compound & symmetry & case & theory & remark & E$_{f}$ [eV] \\
\hline
tetragonal cadmium gallium oxide CdGa$_{2}$O$_{4}$ & P-42m & neutral H in an interstitial position, 28-atom host supercell, chemical potentials taken from the elemental phases & MACE-MPA-0 (machine-learned potential) & - & -0.4 \\
orthorhombic lead iron tantalum oxide Pb$_{2}$FeTaO$_{6}$ & Amm2 & neutral missing O atom (next to 1 Fe and 1 Ta), 30-atom host supercell, chemical potentials taken from the elemental phases & r2SCAN+rVV10 & not the ground state; doubtful: it includes the strain energy of another functional's geometry & 4.6 \\
monoclinic Zn$_{8}$SeTe$_{7}$ & Cm & neutral missing Zn atom (site 2 of 6), 32-atom host supercell, chemical potentials taken from the elemental phases & r2SCAN+SOC & doubtful: it includes the strain energy of another functional's geometry & 2.3 \\
Hf2PdNi9 & P4/mmm & neutral Ni vacancy (site 4 of 4), 48-atom cell, from the pure elements & GGA-PBEsol & - & 1.4 \\
monoclinic MgGeP$_{2}$O$_{8}$ & C2/m & neutral missing Ge atom, 48-atom host supercell, chemical potentials taken from the elemental phases & HSE & doubtful: it includes the strain energy of another functional's geometry & 12.7 \\
tetragonal barium platinum copper germanide Ba$_{2}$Pt$_{3}$CuGe$_{4}$ & P-4m2 & neutral antisite Ge on the Pt sublattice (5-fold site), 30-atom host supercell, chemical potentials taken from the elemental phases & r2SCAN+SOC & doubtful: it includes the strain energy of another functional's geometry & 0.9 \\
CaAg2ZnF8 & C2/m & neutral Cu interstitial, 24-atom cell, from the pure elements & GGA-PBEsol & - & -1.1 \\
rhombohedral hafnium niobium titanium carbide Hf$_{2}$NbTi$_{2}$C$_{5}$ & R-3m & neutral antisite Ti on the Nb sublattice, 40-atom host supercell, chemical potentials taken from the elemental phases & MS-B86bl & doubtful: it includes the strain energy of another functional's geometry & -0.6 \\